Compound & Symmetry & Case & Method & Remark & Result \\
\hline
polar o-phase ZrO₂ with Ce on 12.5% of cation sites, the dopants occupying neighbouring cation planes one after another, perpendicular to the Pca2_1 c axis & - & stress-free, Zr28Ce4O64 cell & HSE & not checked against measurements & calculated electronic band gap (counting any defect levels) 3.99 eV \\
gas-phase reaction SiH3Me → SiH2 + CH4 & - & - & transition-state theory on CCSD(T)//PBE0-D3(BJ) & not checked against measurements & log10(k∞/s⁻¹) at 200 °C -19.3; log10(k∞/s⁻¹) at 300 °C -13.4; log10(k∞/s⁻¹) at 400 °C -9.4 \\
hcp elemental ruthenium & - & (Ni(Ru) + V(Ru)) complex, in the lowest form on its migration path & RPBE & a rival form or path lies close; the same calculation in PBEsol missed its lab check & lowest principal value of the force dipole tensor (positive when it dilates the crystal) -12.5 eV; intermediate principal elastic dipole component (sign convention: positive = expansive) -11.9 eV; elastic dipole tensor, max. principal value (> 0 for expansion) -9.2 eV \\
dipolar dissociation (DD) channel e⁻ + CHF₂O → F⁻ + [HCOF]⁺ + e⁻ (gas phase) & - & parent molecule: difluoromethoxy radical & r2SCAN-D4//ωB97X-D3(BJ) & not checked against measurements & thermochemical onset at 0 K 10.09 eV \\
trisilylamine adsorbed on dried amorphous SiO2, with strained, exposed Si and 1.4 free OH per nm² & - & coverage 0.69 per nm², intact & RPBE-D3//r2SCAN+rVV10 & the same calculation in r2SCAN+rVV10 missed its lab check; one small patch, and a learned potential made the glass; the surface is metastable, as it has a lower form; at best metastable, as a reacted form is lower in r2SCAN+rVV10 & energy of adsorption, negative when adsorption is favorable -1.03 eV \\
cyclic fragment cyclo[CH(SiH₃)CHCHCHCH] on the Si-terminated IrSi(011) slab (cell axes b < a < c) & - & - & optB88-vdW//rev-vdW-DF2 & the same calculation in rev-vdW-DF2 missed its lab check on binding energies; some starts fell apart, so it may be short-lived & harmonic Gibbs free energy of adsorption at 10 Pa and 200 °C -0.12 eV; harmonic Gibbs free energy of adsorption at 10 Pa and 300 °C 0.18 eV; harmonic Gibbs free energy of adsorption at 10 Pa and 400 °C 0.48 eV \\
gaseous Si(vinyl)2 & - & name: divinylsilicon & CCSD(T)//ωB97X-D3(BJ) & not checked against measurements & vertical ionization potential 8.28 eV; adiabatic ionisation energy 7.78 eV; EA_v 0.76 eV; EA_ad 0.97 eV; VDE (anion) 0.95 eV \\
amorphous InGaZnO₄ generated with a cooling rate of 270 K/ps & - & In atom (neighbours O at 2.07, 2.12, 2.14 and 2.16 Å; nearest metal Zn at 2.96 Å; 2.42 Å from the defect) at an O vacancy (charge +1; the missing O was bonded to 1 In, 1 Ga and 2 Zn; nearest metals Ga at 1.7 Å, In at 2.4 Å, Zn at 2.4 Å, Zn at 2.9 Å and Zn at 3.4 Å) & HSE06 on r2SCAN geometries & a learned potential made the glass; the structure isn't a minimum in HSE06; this form is never the stable one in HSE06 & N_s↑ − N_s↓ in the atom's PAW sphere 0.012 electrons; p-orbital spin population in the atom's PAW sphere 0.013 electrons; n_d↑ − n_d↓ in the atom's PAW sphere 0.007 electrons \\
cubic zinc telluride & - & Re(Zn) & r2SCAN+rVV10 with HSE06 band edges & a further charge may be stable & lowest value of q among the stable charge states -2 e \\
gas-phase ion-pair formation e⁻ + CuF(dmap) → CuF⁻ + dmap⁺ (rearranged) + e⁻ & - & dmap: 1-dimethylamino-2-propoxo & ωB97M-V//ωB97X-D3(BJ) & not checked against measurements & thermochemical onset at 0 K 6.97 eV \\
AuAl & #11 & substitutional C (C_Au) in the off-centre configuration, the 2e Au site whose nearest neighbor is Al at 2.61 Å, cell with β = 92° & GGA-PBEsol & not checked against measurements; a host atom left its site as it relaxed; may depend on the cell's size & defect formation energy relative to the lowest-energy C site at the Au-rich limit where a native defect becomes spontaneous 0.10 eV; defect formation energy relative to the lowest-energy C site at the Al-rich limit where a native defect becomes spontaneous 0.00 eV; formation energy relative to the most stable C site, at the midpoint of the chemical potential range 0.00 eV \\
electron-impact dissociative attachment of CuO₂ gas forming CuO and O⁻ & - & - & B2GP-PLYP-D3(BJ)//ωB97X-D3(BJ) & not checked against measurements; the double hybrid and the other functionals disagree; a ground state's spin is unsure & thermochemical onset at 0 K 0.32 eV \\
the reaction PO* → O* + P* on Si-terminated C54-TiSi2(111) & - & - & optB88-vdW//rev-vdW-DF2 & not checked against measurements & reaction energy for separately adsorbed reactants and products -0.95 eV \\
freestanding (101)-oriented ZrO₂ thin film 12 cation layers thick, cut from the ferroelectric orthorhombic Pca2_1 phase & - & polar axis c, with 3 H2O taken up on each face and 1 × (H⁺ taken off on the positive face and H⁺ added on the negative face) per 37 Å² cell & r2SCAN+rVV10 & not checked against measurements & percent change in the distance between cation planes 7 and 8 with respect to the bulk (counting from the positively polarized surface) -0.1 %; percent change in the distance between cation planes 8 and 9 with respect to the bulk (counting from the positively polarized surface) 0.0 %; percent change in the distance between cation planes 9 and 10 with respect to the bulk (counting from the positively polarized surface) 0.3 %; percent change in the distance between cation planes 10 and 11 with respect to the bulk (counting from the positively polarized surface) -0.3 %; percent change in the distance between cation planes 11 and 12 with respect to the bulk (counting from the positively polarized surface) -0.7 % \\
C-for-S substitution in a suspended 2H Janus MoSSe monolayer & - & - & HSE & such sites, shapes and spins missed their lab check & total spin moment, charge state +1 1 μ_B; d(C–Mo) to the nearest neighbour at q = +1 1.98 angstrom; atomic charge of C by Bader partitioning, total charge +1 -0.91 e; total spin moment, charge state 0 0.0 μ_B; d(C–Mo) to the nearest neighbour at q = 0 2.01 angstrom; atomic charge of C by Bader partitioning, total charge 0 -0.90 e \\
hafnium(IV) oxide & #29 & (F(O) + V(O)) complex, in its lowest form at each charge & r²SCAN & not checked against measurements & lowest principal elastic dipole moment at charge -1 and E_F = E_v (positive sign: defect expands the lattice) -3.7 eV; middle eigenvalue of the elastic dipole tensor, charge state -1, E_F at the valence band maximum (positive for lattice expansion) 2.9 eV; largest principal value of the elastic dipole tensor in charge state -1 with the Fermi level at the VBM (positive for lattice expansion) 5.0 eV \\
Mo₃Si film grown by thermal ALD from successive Mo(PF₃)₆, SiCl₄ and H₂ exposures, in that order, on Si-terminated Mo₃Si(110) & - & doses: 10 Pa for 2 s then 100 Pa for 10 s then 100 Pa for 10 s, with 5 s purges & a mean-field microkinetic model on rev-vdW-DF2 (worse than guessing on published processes) & this model missed its lab check; no growth of Mo3Si; that may be false, as this functional puts deposition too far uphill & net Mo atom uptake per ALD cycle at 200 °C 0.00 atoms/nm²; net Si atom uptake per ALD cycle at 200 °C 0.00 atoms/nm²; net Mo atom uptake per ALD cycle at 300 °C 0.00 atoms/nm²; net Si atom uptake per ALD cycle at 300 °C 0.00 atoms/nm²; net Mo atom uptake per ALD cycle at 400 °C 0.00 atoms/nm²; net Si atom uptake per ALD cycle at 400 °C 0.00 atoms/nm² \\
interstitial Cl in amorphous Ga-Zn oxide (Ga:Zn = 1:2) & - & at a site where it rests at charge -1 as a chloride ion, with Cl bonded to Ga at 2.44 Å, Zn at 2.77 Å, Fermi level at the conduction band minimum, against ½Cl2 & HISS & a learned potential made the glass; not checked against measurements; one site in one model & ΔE_f (charge -1) -1.87 eV \\
(101̄0)-oriented GaN with an otherwise clean surface and +3.0% in-plane biaxial strain & - & reaction NH3(g) + CH3* → NH2* + CH4(g) (exchange with a surface group; the molecule's H atom bonds to the surface group's C atom, and the rest of the molecule stays on the surface) at a surface Ga atom, a neighbouring N bears H, 1.40 nm² cell & r2SCAN+rVV10 & not checked against measurements & adsorption energy of the reactant before it reacts (negative values mean binding) -1.60 eV; E_rxn (separated products vs. separated reactants) 0.08 eV; reaction energy from separated reactants to adsorbed products, before desorption -0.27 eV; E_des (product) 0.35 eV \\
bare RuAl(110) & - & surface Ru atom (bonded to H, 6 Al and 4 Ru, and to B of the adsorbate; 0.1 Å above the adsorbate-free surface's top heavy atom; one of 2 alike) beside intact adsorbed BH3, coverage 1.00 per nm² & r2SCAN+rVV10 & partly dissociated, with a bond stretched by over 18% & bond distance R(Ru–H) 1.70 angstrom; length of the shortest ruthenium–aluminum bond 2.57 angstrom; longest Ru–Al bond 2.68 angstrom; length of the shortest ruthenium–ruthenium bond 2.92 angstrom; length of the longest ruthenium–ruthenium bond 3.05 angstrom; r(Ru_surf–B_ads) 2.15 angstrom \\
HfF₄(100) surface & - & ligand transfer F* + SOCl2 → Cl* + SOFCl, which hands Cl to a top Hf atom (originally bonded to 6 F), 1.52 nm² cell & transition-state theory on rev-vdW-DF2//r2SCAN+rVV10 & r2SCAN+rVV10 missed its lab check on barriers; a higher saddle may lie on the way; a lower path may exist; the products lie above the transition state & log10 r (r in s⁻¹ per free site) from the gas phase at 1 Torr, 150 °C -2.9; log10 r (r in s⁻¹ per free site) from the gas phase at 1 Torr, 250 °C -2.2; log10 r (r in s⁻¹ per free site) from the gas phase at 1 Torr, 350 °C -1.8; log10 k (k in s⁻¹) at 150 °C, starting from the adsorbed state 0.6; log10 k (k in s⁻¹) at 250 °C, starting from the adsorbed state 3.0; log10 k (k in s⁻¹) at 350 °C, starting from the adsorbed state 4.6 \\
the gas-phase dissociative electron attachment e⁻ + GeH3(tBu) → GeH2(tBu) + H⁻ & - & - & CCSD(T)//ωB97X-D3(BJ) & not checked against measurements & thermochemical onset at 0 K 2.90 eV \\
gas-phase dissociation Zr(MeCp)2(OMe)⁻ → Zr(MeCp)2⁻ + OCH3 & - & - & ωB97M-V//ωB97X-D3(BJ) & not checked against measurements; more diffuse functions might bind the anion more & ΔE_diss(0 K) 4.63 eV \\
SiO₂/GaN system (polar GaN orientations) & - & Ga atom (bonded to 3 N at 1.93 to 1.94 Å; 2.0 Å from the defect's centre; 5.9 Å into the GaN from the interface at the Ga face (0001) of GaN) at an N vacancy (charge +1; 5.9 Å into the GaN from the interface at the N face (000-1) of GaN) in a stack & HSE06 ΔSCF & atoms' shifts narrowly missed their lab check; one small model of the interface & Ga 2p XPS chemical shift relative to the average binding energy inside defect-free GaN 0.67 eV \\
gas-phase dissociative electron attachment e⁻ + AlMe2(CH2SiMe3) → AlMe(CH2SiMe3) + CH3⁻ & - & - & PBE0-D3(BJ)//ωB97X-D3(BJ) & not checked against measurements & thermochemical onset at 0 K 3.47 eV \\
imidazole adsorbed on Si(100)-(2×1), with one H on each dimer atom & - & coverage 0.85 per nm², intact & r2SCAN+rVV10 & - & net atoms-in-molecules (Bader) charge on the adsorbate 0.00 e; vacuum level shift upon adsorption -0.01 eV \\
the gas-phase reaction SnH2Et2 → SnHEt2 + H & - & - & PBE0-D3(BJ) & - & interatomic distance from tin to the hydrogen atom of the leaving ligand in the reactant 1.719 angstrom; total Wiberg-Mayer bond order to the dissociating ligand 0.93; relaxed force constant of the bond that breaks 210 N/m; q_Bader(leaving ligand) in the reactant -0.37 e; electronic bond dissociation energy without fragment relaxation 321 kJ/mol \\
a-In-Ga-O (cation ratio In:Ga = 1:1) & - & O atom (bonded to 2 In and 1 Ga; to 3 In and 1 Ga without the defect; 2.73 Å from the defect) at interstitial H (charge -1; as H on metal; nearest metals In at 1.9 Å, In at 2.0 Å, Ga at 2.6 Å, In at 2.9 Å and Ga at 3.4 Å) & LAK on r2SCAN geometries & such values missed their lab check; a learned potential made the glass; usually not the lowest form at this charge; includes a lasting rearrangement of the glass & NQCC C_Q for ¹⁷O -2.83 MHz \\
ZrO₂:(Mg,Ta) in the polar Pca2₁ phase, on 3.12% and 6.25% of cation sites respectively & - & stress-free, one quasi-random Zr29Ta2MgO64 cell & r²SCAN & not checked against measurements & bulk modulus K (VRH) 197 GPa; G_H 104 GPa \\
reaction Mo(N(CH3)2)4* → Mo(CH3NCH2)(N(CH3)2)3* + H* on Mo(110) precovered with 3.4 C2H5 per nm² & - & 1.75 nm² cell & harmonic transition-state theory on RPBE//rev-vdW-DF2 & may be too fast, as any rise to the separated fragments isn't counted & log10(s_r) at 300 °C, with s_r the reactive sticking coefficient without blocking by the layer -26.8 \\
single copper adatom on copper (100) with chromium on a quarter of the top-layer lattice sites & - & - & transition-state theory on RPBE with PBEsol's prefactor & not checked against measurements; the added element's arrangement is assumed & rate constant k_hop(25 °C) per path, easiest direction 27000 s⁻¹; rate constant k_hop(100 °C) per path, easiest direction 1.2e+06 s⁻¹; rate constant k_hop(250 °C) per path, easiest direction 8.9e+07 s⁻¹; rate constant k_hop(400 °C) per path, easiest direction 9.7e+08 s⁻¹ \\
wurtzite GaN with Yb on 33.3% of the cation sites & - & stress-free, one quasi-random Ga32Yb16N48 cell & GGA-PBEsol & not checked against measurements & a-axis lattice parameter 3.372 angstrom; c 5.270 angstrom \\